Relaxed structures from a DFT study of interstitial Zr at the 90° Shockley partial in Si (Fd-3m)

They can include metastable forms and reference structures, such as a clean host or a free molecule. Learned potentials proposed many of the starting structures, and made any amorphous part.

The defect in the dipole's cell (Si576Zr, charge +2), relaxed in r2SCAN:
577
Lattice="18.8602 -18.9094 0.0129 21.0645 18.9094 -0.0214 0 0 15.3992" pbc="T T T"
Si 19.644 -16.15 0.019
Si 21.832 -15.349 0.019
Si 15.078 -12.988 0.011
Si 21.739 -12.993 0.013
Si 17.299 -12.199 0.014
Si 23.924 -12.166 0.011
Si 10.553 -9.843 0.01
Si 17.261 -9.835 0.01
Si 23.896 -9.825 0.007
Si 19.486 -9.056 0.009
Si 19.509 -6.698 0.009
Si 26.12 -6.71 -0.001
Si 28.336 -5.952 0.017
Si 8.26 -5.88 0.007
Si 15.071 -5.893 0.003
Si 21.736 -5.917 0.007
Si 21.821 -3.56 0.007
Si 28.374 -3.609 0.024
Si 34.825 -3.65 0
Si 15.165 -3.527 0.003
Si 3.682 -2.757 0.019
Si 17.438 -2.756 0.004
Si 24.057 -2.798 0.002
Si 17.732 -0.406 0.013
Si 1.086 0.397 0.033
Si 19.97 0.399 -0.005
Si 20.254 2.748 0.006
Si 34.038 2.715 0.007
Si 7.34 2.79 0.001
Si 13.743 2.895 0.017
Si 22.503 3.549 0.006
Si 15.952 3.606 0.007
Si 36.245 3.558 -0.003
Si 16.014 5.941 0.01
Si 22.612 5.906 0.003
Si 29.354 5.944 0.004
Si 18.225 6.71 0.004
Si 24.855 6.682 0.006
Si 31.635 6.667 -0.005
Si 24.891 9.05 0.001
Si 11.643 9.06 -0.008
Si 18.248 9.055 0.007
Si 13.848 9.823 0.027
Si 20.455 9.848 -0.001
Si 27.126 9.833 0.009
Si 20.424 12.203 -0.002
Si 27.103 12.209 -0.001
Si 16.026 12.926 -0.004
Si 22.632 12.994 -0.005
Si 22.539 15.353 -0.006
Si 18.115 16.13 -0.005
Si 30.59 -2.871 0.143
Si 3.351 -0.398 0.082
Si 7.63 0.428 0.072
Si 29.411 3.576 0.083
Si 13.828 12.157 0.059
Si 13.348 0.614 0.263
Si 31.258 -0.664 0.67
Si 11.135 0.617 1.254
Si 33.404 -0.605 1.723
Si 11.719 -3.421 1.804
Si 10.578 2.868 1.76
Si 16.33 -16.143 1.943
Si 18.53 -15.344 1.944
Si 18.423 -12.989 1.938
Si 25.024 -12.961 1.923
Si 13.923 -12.226 1.936
Si 20.63 -12.204 1.936
Si 20.59 -9.851 1.932
Si 13.905 -9.841 1.927
Si 27.186 -9.822 1.908
Si 16.142 -9.051 1.938
Si 22.796 -9.061 1.934
Si 29.404 -9.099 1.927
Si 9.434 -9.035 1.941
Si 29.396 -6.778 1.935
Si 16.167 -6.678 1.94
Si 22.812 -6.717 1.932
Si 9.436 -6.63 1.928
Si 25.025 -5.954 1.925
Si 18.413 -5.906 1.937
Si 11.688 -5.82 1.867
Si 25.091 -3.615 1.929
Si 4.835 -3.533 1.948
Si 18.51 -3.544 1.941
Si 27.301 -2.886 1.946
Si 33.762 -2.906 1.94
Si 20.76 -2.757 1.935
Si 14.055 -2.699 1.907
Si 27.527 -0.568 1.919
Si 21.02 -0.405 1.922
Si 23.283 0.398 1.9
Si 37.725 0.408 1.928
Si 23.603 2.743 1.922
Si 4.077 2.76 1.934
Si 16.964 2.756 1.937
Si 32.8 3.445 1.913
Si 19.191 3.547 1.934
Si 25.899 3.497 1.944
Si 6.228 3.607 1.905
Si 12.712 3.73 1.922
Si 32.753 5.842 1.92
Si 19.295 5.901 1.93
Si 25.981 5.877 1.921
Si 12.734 6.037 1.932
Si 14.948 6.739 1.936
Si 21.518 6.698 1.929
Si 8.343 6.765 1.862
Si 28.268 9.043 1.935
Si 14.953 9.067 1.947
Si 21.555 9.058 1.927
Si 17.154 9.842 1.932
Si 23.779 9.846 1.925
Si 17.123 12.183 1.934
Si 23.757 12.211 1.923
Si 19.312 12.985 1.925
Si 25.979 13.01 1.925
Si 19.218 15.336 1.921
Si 21.402 16.142 1.918
Si 21.093 18.501 1.932
Si 31.587 -6.009 2.017
Si 7.058 -2.705 1.955
Si 14.527 -0.371 2.009
Si 4.481 0.414 2.002
Si 16.744 0.402 1.962
Si 30.497 2.702 2.012
Si 28.24 6.641 1.976
Si 31.579 -3.678 2.09
Si 6.793 -0.339 2.107
Si 29.761 0.336 2.392
Si 11.233 -0.34 3.462
Si 34.284 0.363 3.727
Si 9.468 3.683 3.695
Si 26.087 -9.079 3.841
Si 12.781 -9.025 3.845
Si 12.792 -6.626 3.823
Si 10.659 -2.647 3.753
Si 24.296 -0.42 3.829
Si 36.587 -0.417 3.797
Si 26.518 0.358 3.794
Si 34.003 2.725 3.834
Si 13.684 2.784 3.828
Si 36.227 3.545 3.839
Si 22.625 5.906 3.848
Si 9.45 6.007 3.765
Si 24.871 6.685 3.848
Si 24.91 9.062 3.844
Si 27.147 12.257 3.844
Si 22.621 12.984 3.846
Si 22.522 15.341 3.843
Si 18.115 16.144 3.843
Si 19.65 -16.146 3.87
Si 21.835 -15.343 3.87
Si 15.074 -12.999 3.859
Si 21.734 -12.994 3.862
Si 17.297 -12.208 3.862
Si 23.927 -12.199 3.858
Si 10.551 -9.863 3.861
Si 23.887 -9.857 3.856
Si 17.264 -9.844 3.859
Si 19.489 -9.062 3.858
Si 26.085 -6.753 3.853
Si 19.516 -6.702 3.857
Si 28.302 -6.054 3.86
Si 15.054 -5.867 3.863
Si 21.74 -5.912 3.857
Si 8.323 -5.8 3.862
Si 28.318 -3.749 3.869
Si 21.838 -3.557 3.855
Si 34.826 -3.618 3.893
Si 15.123 -3.491 3.869
Si 8.311 -3.385 3.853
Si 3.657 -2.766 3.864
Si 24.065 -2.774 3.851
Si 17.416 -2.743 3.868
Si 3.339 -0.406 3.873
Si 17.714 -0.394 3.925
Si 1.109 0.406 3.852
Si 13.43 0.427 3.901
Si 19.983 0.397 3.881
Si 20.266 2.747 3.856
Si 27.008 2.681 3.872
Si 7.295 2.893 3.857
Si 22.517 3.543 3.852
Si 15.9 3.555 3.857
Si 29.374 5.809 3.903
Si 15.991 5.906 3.859
Si 31.619 6.643 3.852
Si 18.206 6.687 3.854
Si 11.641 6.772 3.852
Si 18.238 9.036 3.853
Si 11.637 9.092 3.86
Si 13.853 9.819 3.876
Si 20.444 9.837 3.852
Si 27.148 9.864 3.853
Si 13.839 12.144 3.909
Si 20.416 12.193 3.85
Si 16.021 12.95 3.866
Si 30.449 -2.869 4.013
Si 29.35 3.398 3.96
Si 7.703 0.603 4.124
Si 29.889 -0.633 4.588
Si 9.907 0.608 5.124
Si 27.674 -0.624 5.555
Si 10.445 2.852 5.628
Si 11.708 -3.431 5.738
Si 33.426 -0.436 5.735
Si 37.707 0.4 5.717
Si 8.356 6.744 5.715
Si 21.109 18.508 5.748
Si 16.308 -16.151 5.79
Si 18.515 -15.353 5.794
Si 18.417 -12.995 5.79
Si 25.023 -12.947 5.797
Si 13.947 -12.199 5.783
Si 20.625 -12.208 5.789
Si 20.587 -9.853 5.786
Si 13.917 -9.825 5.769
Si 27.193 -9.833 5.762
Si 22.795 -9.064 5.781
Si 29.398 -9.071 5.797
Si 9.431 -9.043 5.786
Si 16.152 -9.045 5.781
Si 16.179 -6.678 5.777
Si 22.812 -6.719 5.783
Si 29.394 -6.75 5.807
Si 9.434 -6.642 5.783
Si 25.023 -5.952 5.778
Si 31.595 -5.998 5.84
Si 18.423 -5.906 5.781
Si 11.681 -5.828 5.761
Si 25.08 -3.618 5.781
Si 4.82 -3.55 5.779
Si 18.527 -3.548 5.78
Si 27.291 -2.91 5.776
Si 20.776 -2.755 5.781
Si 33.704 -2.798 5.789
Si 7.028 -2.707 5.769
Si 14.016 -2.693 5.818
Si 21.062 -0.407 5.791
Si 4.319 0.408 5.824
Si 16.585 0.409 5.848
Si 23.303 0.398 5.774
Si 23.605 2.746 5.776
Si 4.079 2.772 5.784
Si 16.951 2.75 5.785
Si 19.186 3.54 5.778
Si 25.883 3.519 5.774
Si 32.866 3.519 5.787
Si 6.236 3.628 5.801
Si 12.658 3.585 5.755
Si 12.701 5.93 5.763
Si 19.293 5.897 5.777
Si 25.979 5.887 5.772
Si 32.791 5.891 5.774
Si 14.913 6.697 5.783
Si 21.52 6.69 5.774
Si 28.234 6.658 5.795
Si 14.935 9.036 5.797
Si 21.555 9.049 5.773
Si 28.263 9.048 5.777
Si 17.144 9.813 5.778
Si 23.779 9.835 5.77
Si 17.123 12.154 5.776
Si 23.752 12.2 5.767
Si 19.307 12.985 5.773
Si 25.972 12.996 5.767
Si 19.22 15.342 5.77
Si 21.407 16.145 5.769
Si 31.574 -3.671 5.891
Si 6.527 -0.373 5.884
Si 14.262 -0.333 5.948
Si 30.647 2.681 5.885
Si 31.249 0.38 6.186
Si 9.813 -0.372 7.309
Si 10.407 -2.679 7.595
Si 24.447 -0.416 7.646
Si 26.767 0.337 7.559
Si 34.523 0.374 7.622
Si 9.465 3.675 7.588
Si 9.441 5.997 7.642
Si 19.643 -16.149 7.721
Si 21.831 -15.348 7.72
Si 15.076 -12.991 7.713
Si 21.739 -12.991 7.714
Si 17.297 -12.199 7.716
Si 23.924 -12.164 7.713
Si 10.551 -9.858 7.712
Si 17.263 -9.835 7.711
Si 23.897 -9.823 7.709
Si 19.489 -9.052 7.711
Si 12.787 -9.047 7.695
Si 26.105 -9.043 7.687
Si 12.814 -6.662 7.673
Si 19.517 -6.692 7.711
Si 26.124 -6.704 7.703
Si 8.259 -5.881 7.706
Si 15.07 -5.894 7.704
Si 21.745 -5.905 7.709
Si 28.336 -5.939 7.726
Si 28.382 -3.594 7.737
Si 34.811 -3.639 7.687
Si 8.185 -3.508 7.697
Si 15.166 -3.528 7.703
Si 21.848 -3.546 7.709
Si 3.681 -2.756 7.718
Si 17.439 -2.755 7.705
Si 24.083 -2.757 7.703
Si 17.739 -0.407 7.713
Si 36.73 -0.413 7.67
Si 1.084 0.398 7.735
Si 19.979 0.397 7.695
Si 20.26 2.746 7.703
Si 27.027 2.695 7.665
Si 34.024 2.71 7.713
Si 7.34 2.79 7.701
Si 13.744 2.895 7.716
Si 29.331 3.441 7.729
Si 22.51 3.543 7.699
Si 15.953 3.607 7.707
Si 36.232 3.554 7.705
Si 29.366 5.837 7.71
Si 16.014 5.942 7.708
Si 22.618 5.901 7.7
Si 11.645 6.74 7.685
Si 18.225 6.709 7.703
Si 24.861 6.678 7.697
Si 31.612 6.651 7.694
Si 24.894 9.045 7.697
Si 11.641 9.062 7.695
Si 18.248 9.055 7.705
Si 13.846 9.824 7.722
Si 20.455 9.848 7.698
Si 27.128 9.83 7.702
Si 20.424 12.203 7.697
Si 27.104 12.206 7.694
Si 16.02 12.936 7.691
Si 22.632 12.993 7.694
Si 22.539 15.352 7.694
Si 18.106 16.132 7.691
Si 3.349 -0.398 7.783
Si 7.63 0.428 7.772
Si 13.826 12.157 7.752
Si 30.592 -2.856 7.854
Si 13.346 0.614 7.962
Si 31.142 -0.616 8.362
Si 11.134 0.617 8.953
Si 33.34 -0.614 9.374
Si 11.718 -3.421 9.503
Si 10.578 2.868 9.459
Si 16.325 -16.146 9.643
Si 18.527 -15.344 9.646
Si 18.424 -12.988 9.638
Si 25.025 -12.96 9.623
Si 13.902 -12.249 9.635
Si 20.632 -12.198 9.637
Si 13.895 -9.857 9.627
Si 20.597 -9.843 9.632
Si 27.185 -9.822 9.608
Si 16.135 -9.06 9.637
Si 29.401 -9.095 9.63
Si 9.431 -9.034 9.636
Si 22.805 -9.045 9.634
Si 29.395 -6.774 9.639
Si 16.165 -6.684 9.639
Si 22.831 -6.695 9.632
Si 9.435 -6.631 9.626
Si 18.413 -5.907 9.636
Si 25.047 -5.914 9.627
Si 11.687 -5.82 9.566
Si 25.136 -3.563 9.629
Si 4.834 -3.533 9.646
Si 18.515 -3.544 9.639
Si 33.751 -2.904 9.631
Si 20.767 -2.753 9.63
Si 14.054 -2.699 9.606
Si 21.045 -0.402 9.616
Si 27.608 -0.433 9.596
Si 23.319 0.391 9.567
Si 37.711 0.404 9.62
Si 23.617 2.74 9.614
Si 4.078 2.76 9.634
Si 16.967 2.757 9.636
Si 32.741 3.395 9.625
Si 19.195 3.546 9.631
Si 25.903 3.503 9.6
Si 6.229 3.607 9.605
Si 12.712 3.73 9.621
Si 32.727 5.809 9.614
Si 19.297 5.901 9.628
Si 25.986 5.876 9.613
Si 12.735 6.036 9.631
Si 28.243 6.646 9.639
Si 14.948 6.74 9.634
Si 21.52 6.697 9.624
Si 8.342 6.765 9.563
Si 28.266 9.042 9.626
Si 14.953 9.067 9.644
Si 21.556 9.056 9.625
Si 17.153 9.843 9.629
Si 23.781 9.843 9.621
Si 17.121 12.185 9.626
Si 23.757 12.209 9.622
Si 19.311 12.986 9.623
Si 25.978 13.01 9.62
Si 19.215 15.336 9.615
Si 21.399 16.142 9.616
Si 21.083 18.5 9.631
Si 31.592 -6.025 9.717
Si 27.352 -2.788 9.661
Si 7.057 -2.705 9.654
Si 14.527 -0.371 9.707
Si 4.48 0.414 9.702
Si 16.744 0.403 9.658
Si 30.394 2.661 9.707
Si 31.581 -3.703 9.774
Si 6.793 -0.339 9.807
Si 29.803 0.363 9.991
Si 11.233 -0.34 11.161
Si 34.256 0.336 11.385
Si 9.469 3.681 11.395
Si 26.089 -9.072 11.54
Si 12.778 -9.026 11.542
Si 12.791 -6.627 11.521
Si 24.071 -2.763 11.548
Si 10.658 -2.646 11.451
Si 24.3 -0.411 11.525
Si 36.573 -0.421 11.494
Si 1.105 0.405 11.549
Si 26.515 0.392 11.477
Si 33.983 2.7 11.526
Si 13.685 2.783 11.527
Si 22.521 3.543 11.539
Si 36.211 3.533 11.539
Si 22.625 5.906 11.545
Si 9.45 6.005 11.464
Si 31.612 6.646 11.543
Si 24.871 6.684 11.537
Si 24.91 9.061 11.544
Si 20.445 9.837 11.55
Si 27.145 9.871 11.541
Si 20.415 12.192 11.547
Si 27.145 12.261 11.54
Si 22.621 12.983 11.544
Si 22.521 15.339 11.54
Si 18.115 16.142 11.54
Si 19.652 -16.146 11.568
Si 21.837 -15.342 11.569
Si 15.065 -13.011 11.555
Si 21.737 -12.992 11.561
Si 17.29 -12.213 11.56
Si 23.928 -12.195 11.557
Si 10.55 -9.86 11.556
Si 23.89 -9.852 11.555
Si 17.262 -9.849 11.557
Si 19.488 -9.062 11.557
Si 19.518 -6.702 11.555
Si 26.091 -6.743 11.551
Si 28.302 -6.03 11.561
Si 15.053 -5.868 11.561
Si 21.743 -5.908 11.555
Si 8.322 -5.798 11.559
Si 28.323 -3.717 11.575
Si 21.843 -3.553 11.551
Si 34.829 -3.625 11.573
Si 15.123 -3.491 11.567
Si 8.31 -3.384 11.552
Si 3.656 -2.767 11.563
Si 17.415 -2.743 11.563
Si 3.336 -0.407 11.571
Si 17.713 -0.393 11.619
Si 13.43 0.427 11.6
Si 19.983 0.397 11.566
Si 20.269 2.747 11.555
Si 26.983 2.713 11.553
Si 7.296 2.891 11.556
Si 29.302 3.459 11.627
Si 15.902 3.556 11.556
Si 15.992 5.908 11.558
Si 29.357 5.852 11.588
Si 18.207 6.687 11.551
Si 11.642 6.77 11.552
Si 18.238 9.036 11.55
Si 11.638 9.089 11.558
Si 13.856 9.812 11.578
Si 13.843 12.134 11.607
Si 16.023 12.944 11.562
Si 30.475 -2.889 11.708
Si 7.704 0.602 11.823
Si 29.947 -0.629 12.184
Si 9.907 0.607 12.823
Si 27.734 -0.555 13.218
Si 10.446 2.851 13.328
Si 11.709 -3.43 13.436
Si 33.506 -0.48 13.449
Si 23.272 0.408 13.446
Si 37.702 0.397 13.412
Si 8.357 6.743 13.413
Si 21.107 18.507 13.447
Si 16.311 -16.153 13.483
Si 18.518 -15.354 13.49
Si 18.418 -12.995 13.487
Si 25.023 -12.947 13.495
Si 13.94 -12.212 13.48
Si 20.627 -12.207 13.487
Si 20.589 -9.851 13.484
Si 13.911 -9.832 13.466
Si 27.193 -9.834 13.459
Si 16.148 -9.051 13.478
Si 22.798 -9.059 13.479
Si 29.399 -9.074 13.493
Si 9.432 -9.037 13.481
Si 29.396 -6.753 13.498
Si 16.174 -6.683 13.475
Si 22.817 -6.712 13.481
Si 9.434 -6.637 13.481
Si 31.601 -6.013 13.542
Si 18.419 -5.91 13.478
Si 25.03 -5.94 13.476
Si 11.682 -5.826 13.459
Si 4.819 -3.55 13.479
Si 18.52 -3.551 13.476
Si 25.095 -3.6 13.476
Si 27.301 -2.854 13.485
Si 20.769 -2.759 13.474
Si 33.724 -2.839 13.492
Si 7.028 -2.708 13.469
Si 14.016 -2.692 13.516
Si 21.039 -0.408 13.484
Si 4.319 0.407 13.522
Si 16.585 0.409 13.544
Si 30.587 2.687 13.521
Si 4.081 2.771 13.482
Si 16.952 2.751 13.484
Si 23.59 2.753 13.482
Si 19.187 3.541 13.475
Si 25.87 3.529 13.456
Si 32.849 3.493 13.489
Si 6.237 3.628 13.499
Si 12.659 3.584 13.454
Si 12.703 5.928 13.462
Si 19.293 5.899 13.476
Si 25.966 5.9 13.479
Si 32.776 5.879 13.465
Si 14.915 6.695 13.485
Si 21.52 6.69 13.471
Si 28.212 6.692 13.47
Si 14.937 9.035 13.5
Si 21.554 9.05 13.473
Si 28.256 9.075 13.474
Si 17.145 9.812 13.477
Si 23.779 9.835 13.469
Si 17.125 12.152 13.475
Si 23.751 12.2 13.467
Si 19.308 12.983 13.472
Si 25.971 12.995 13.467
Si 19.221 15.34 13.468
Si 21.407 16.144 13.467
Si 31.585 -3.689 13.585
Si 6.528 -0.374 13.583
Si 14.263 -0.332 13.646
Si 31.328 0.365 13.782
Si 9.814 -0.372 15.008
Si 10.408 -2.679 15.295
Si 26.596 0.255 15.312
Si 34.545 0.384 15.342
Si 9.465 3.675 15.287
Si 9.442 5.997 15.341
Si 12.792 -9.043 15.393
Si 26.104 -9.048 15.383
Si 12.814 -6.658 15.371
Si 8.185 -3.507 15.396
Si 24.313 -0.448 15.351
Si 36.749 -0.414 15.379
Zr 29.17 0.926 15.39
Si 26.972 2.716 15.38
Si 11.646 6.738 15.383
